[PBE+D3(BJ)] AlOCl in Pmmn: total (electronic + ionic) dielectric constant = 7
[LDA] PtAs₂ in Pa3̄: calculated energy gap = 0.2 eV [experimental value: band gap 0.5 eV]
[LDA] MoWS₃Se in P3m1 (remark: doubtful: it includes the strain energy of another functional's geometry): enthalpy of formation = -1.0 eV atom⁻¹
[SCAN] Cd₄S₂SeTe in P3m1 (remark: doubtful: the gap is so narrow that the bands may be inverted): hole eff. mass (directional harmonic avg.) = 0.217 m_0